compound  system  theory  remark  harmonic O-H stretch wavenumber [cm-1]  O-H bond length [Å]  Bader charge of H [e]
H interstitial in amorphous InGaZnO4 (cooling rate 270 K/ps)  charge -1, as a hydroxyl whose O is bonded to Ga at 1.86 Å, with the next O 1.82 Å from H  r²SCAN  a learned potential made the glass; this method's wavenumbers just missed their lab check  3518  0.974  0.56